First-principles data

## orthorhombic PNF2 (space group Cmc21), As_P, substitution level 1/8
PBEsol+D3(BJ) results
calculated max. energy gap near E_F: 4.532 eV
calculated energy gap between occupied and unoccupied states: 4.532 eV

## cubic CuInAl4O8 (space group F-43m), neutral Cu_Al, supercell of 56 atoms
GGA-PBEsol results
calculated max. energy gap near E_F: 0.280 eV
calculated energy gap between occupied and unoccupied states: 0.024 eV